Q: What does r2SCAN give for Au₁₆Al₇Ge [P4/mmm] (far pair)?
A: The shortest Ge···Ge pair distance d_min is 6.755 Å.

Q: What does r2SCAN give for Rb6In5GeAs6 [P1] (far pair)?
A: The shortest Ge···Ge pair distance d_min is 4.663 Å.